Computed values

Within HSE06 hybrid DFT, PbTi2HfO6 (R32, rhombohedral) is found to have a net magnetization of 0.2 Bohr magnetons per atom.
Within DFT (PBE), EuAgBi (P6_3/mmc, hexagonal) is found to have a net magnetization of 2.3 Bohr magnetons per atom.
Bi2RuFeO6 (C2/m, monoclinic) (under 1.5 GPa pressure) was studied in HSE03, where its net magnetization equals 0.6 Bohr magnetons per atom.
Within r2SCAN meta-GGA, ordered CrP0.5As0.5 (P-6m2, hexagonal) is found to have a net magnetization of 1.4 Bohr magnetons per atom.